DFT results

Compound & Symmetry & System & Method & Remark & Result \\
\hline
Bi$_{2}$(SeO$_{4}$)(TeO$_{3}$)$_{2}$ & No. 15 & - & r²SCAN & - & G-modulus 21 GPa; Young's modulus 54 GPa \\
Gd$_{4}$Sb$_{3}$ & No. 220 & - & r2SCAN+rVV10 & - & G-modulus 37 GPa; Young's modulus 95 GPa \\
CaNiF$_{6}$ & No. 148 & - & PBEsol with ACBN0's U's & - & average ACBN0 Hubbard U on the p orbitals of the most electronegative anion 9.7 eV \\
PrRh2Zn4(1 1 0) & P42/mnm, #136 & - & r²SCAN & - & surface energy per unit area 1.23 J m⁻² \\
lithium dichromate (Li$_{2}$Cr$_{2}$O$_{7}$) & No. 15 & - & r²SCAN & - & mean atomic volume 12.9 Å3/atom \\
Hf$_{24}$ZnGe$_{15}$ & No. 44 & - & r²SCAN & - & formation energy from the elements -0.72 eV per atom \\
Sr$_{4}$Zr$_{3}$TiO$_{12}$ & No. 2 & (001) surface, against: InP & band alignment (HSE06, as a correction to r2SCAN+rVV10) & from the mean of two faces 1.9 eV apart; about 1.0 eV more on a face of like energy & lowest carrier injection barrier from InP calculated with the HSE06 hybrid functional 0.20 eV \\
In$_{4}$As$_{3}$P & No. 215 & interstitial iron atom & r2SCAN+rVV10, against HSE06's band edges & - & deepest defect level measured from the nearest band edge 0.24 eV \\